At the r2SCAN+rVV10//rev-vdW-DF2 level, NH2(ads) on Ru(0001) with an initial EtCp coverage of 1.9 per nm² (1.59 nm² cell) (remark: the same calculation in rev-vdW-DF2 missed its lab check on clean surfaces) shows a formation energy w.r.t. NH3(g) + H2(g) of -0.57 eV.

At the RPBE//rev-vdW-DF2 level, the decomposition of adsorbed Al(CH3CH(CH2)CH3)F2 to surface-bound Al(CH3CH(CH2)CH3)F and one F adatom on the Al-terminated (110) surface of Al3Ti (remark: this method puts whole depositions too far uphill) shows a ΔE_rxn (species adsorbed separately) of 0.40 eV.

At the LC-ωPBE-D3(BJ)/SMD//B3LYP-D4 with no outer waters level, ligand exchange between [SiF5(OH)]²⁻ and HF in water (yielding [SiF6]²⁻ + H2O) (remark: not checked against measurements, and ωB97M-V/SMD's mean absolute error on binding constants is 8.1 log units) shows a log10 equilibrium constant (25 °C) of 11.2.

At the transition-state theory on r2SCAN+rVV10 level, tetrakis(dimethylamido)molybdenum adsorbed on a full inhibitor layer of butanethiol (bound by BuSH → C4H9* + S* + ½ H2; 2.7 per nm²), less one molecule per cell, on clean W(110) (1.48 nm² cell, gas at 10 Pa) (remark: not checked against measurements; it binds more strongly between the inhibitors; rates may be too high at low temperature; with estimated vibrations) shows a log10 θeq of the intact molecule at 250 °C, neglecting reactions of -4.2.

According to r2SCAN on r2SCAN+rVV10 geometries, a C atom (bonded to 2 C and O) of intact adsorbed hexafluoroacetylacetone (enol) on clean Si(100)-p(2×2) with buckled dimers (coverage 0.85 per nm²) (remark: less sure, as electrons probably drifted into a level that the hole pulls down) has a Bader atomic charge q(C) in the core-hole final state, hole charge counted of -0.52 e and an adsorbate's uptake of Bader electrons in response to core ionisation (overstates the charge transfer) of 0.29.

At the r2SCAN with semicore states level, a Zn atom (bonded to 4 O at 1.89 to 2.09 Å) in amorphous In-Ga-Zn oxide (In:Ga:Zn = 1:3:2) (defect-free, quenched sample 4) (remark: such values missed their lab check; a learned potential made the glass) shows a ⁶⁷Zn NQCC (C_Q) of 23.7 MHz.

According to r2SCAN with semicore states, an O atom (bonded to 3 In and 1 Ga at 1.83 to 2.27 Å) in a-InGaZnO4 (defect-free, quenched sample 5) (remark: such values missed their lab check; a learned potential made the glass) has a ¹⁷O quadrupolar coupling constant C_Q of -2.23 MHz.

At the rev-vdW-DF2 with HSE06 band edges level, interstitial As in 3C-SiC (space group F-43m) (with the pure elements as reservoirs) (remark: a lower state may be missing; the guest may have taken a host atom's site; not checked against measurements) shows an energy of defect formation with the Fermi level at the gap centre of 8.72 eV and an equilibrium charge state for a mid-gap Fermi level of 2 e.